DFT results

According to LDA, NbMo2Si6 (C222) (+2% biaxial strain in the (001) plane, other dimensions held) has an electronic density of states near the Fermi level (within about 0.2 eV) of 0.297 states/eV per atom. At the HSE level, LaCoNiAs2 (I-4m2) (-2% uniaxial strain along [001]) shows an electronic density of states near the Fermi level (within about 0.2 eV) of 0.364 states/eV per atom, a spin polarization around the Fermi energy of 1.25 % and a largest on-site spin moment of 1.862 μ_B. At the r2SCAN+SOC level, cubic PdAg₃ (Pm3̄m) (remark: doubtful) shows an electronic density of states near the Fermi level (within about 0.2 eV) of 0.250 states/eV per atom. At the MS1 level, CaCd3 (Pm-3m) (on the lattice of CaIn3) shows an electronic density of states near the Fermi level (within about 0.2 eV) of 0.552 states/eV per atom and a mean magnitude of the group velocity on the Fermi surface of 8.585 10⁵ m/s. According to r²SCAN, tetragonal SrRhZn (P4/nmm) has an electronic density of states near the Fermi level (within about 0.2 eV) of 0.482 states/eV per atom, a direction-averaged Drude plasma frequency of 4.261 eV, an intraband plasma frequency ωp (E ∥ ab) of 4.940 eV, an ωp ∥ c of 2.381 eV, a bulk resistivity × MFP, directional mean of 15.84 10⁻¹⁶ Ω m² and a (ρλ)_ab of 12.25 10⁻¹⁶ Ω m². According to LDA, tetragonal SrPtSn₂Si (I4mm) has an electronic density of states near the Fermi level (within about 0.2 eV) of 0.286 states/eV per atom. According to TM, orthorhombic PdSn (remark: doubtful: the cell isn't fully relaxed) has an electronic density of states near the Fermi level (within about 0.2 eV) of 0.235 states/eV per atom. According to HSE, tetragonal ordered Ti₀.₅Zr₀.₅Cu (P4mm) (using the HfZrCu₂ cell parameters) has an electronic density of states near the Fermi level (within about 0.2 eV) of 0.528 states/eV per atom and a mean magnitude of the group velocity on the Fermi surface of 4.483 10⁵ m/s.